1. AlAsS4 (P222): r2SCAN+rVV10 electron effective mass m* 2.00 m0
2. TlPH2Se2 (No. 12): r2SCAN+rVV10 effective hole mass for density of states calculations 2.9 m0, VB effective density of states at room temperature 1.2e+20 cm^-3, ΔE(VB1–VB2) 0.06 eV
3. ordered Rb1.5K0.5AgSb (No. 6): r2SCAN+rVV10 electron density-of-states effective mass 0.51 m0, effective density of states at the conduction band edge at room temperature 9e+18 cm^-3, energy separation between the two lowest conduction bands 0.24 eV, hole effective mass 3.1 m0, effective hole mass for density of states calculations 4.9 m0, VB effective density of states at room temperature 2.7e+20 cm^-3
4. YbPS3 (No. 14): DFT (r2SCAN) calculated E_g^dir (with SOC) 0.34 eV
5. RbTl2PaSe4 (No. 10): r2SCAN+rVV10 shifted to the HSE06 gap n_∞ 2.63, clamped-ion dielectric permittivity ε(∞) 6.93, real refractive index (589 nm) 3.08, long-wavelength Δn 0.329, birefringence (λ = 589 nm) 0.713, photon energy hν at the 1 per micron onset of direct absorption 2.09 eV
6. K4CuAgAs2 (No. 12): r2SCAN+rVV10 shifted to the HSE06 gap real part of the refractive index for E ∥ b at 589 nm 2.58, refractive index at 589 nm normal to the bc plane 3.13, refractive index along the c axis at 589 nm 3.43
7. NaTb(SO4)2·H2O (No. 152): r2SCAN shifted to the HSE06 gap (remark: 4f levels left out) photon energy hν at the 1 per micron onset of direct absorption 8.45 eV, calculated energy difference ΔE (absorption onset minus band gap) 0.58 eV, photon energy hν at the 10 per micron onset of direct absorption 8.60 eV, absorption coefficient at 589 nm from direct transitions 0.00 per μm, ideal solar cell efficiency η (thickness L = 0.5 μm, direct absorption) 0.0 %
8. CaPu4O12 (No. 12): DFT (r2SCAN) splitting between the top valence band and the next same-spin band 0.00 eV